Calculated properties

With r2SCAN+rVV10, we obtain for CO on hydroxylated MgO(111) bearing 13.1 bridging OH groups per nm² (coverage 1.09 × 10¹⁴ cm⁻², molecular state) a shortest non-bonded adsorbate C to surface H distance of 2.36 Å and a largest change in C–O bond distance upon adsorption of 0.001 Å.
With r2SCAN+rVV10, we obtain for hexafluoroacetylacetone (enol) adsorbed on Si(110), with one H on each top Si atom (coverage 0.80 × 10¹⁴ cm⁻², molecular state) (remark: at best metastable, as a reacted form is lower in r2SCAN+rVV10) a shortest non-bonded adsorbate C to surface H distance of 2.66 Å.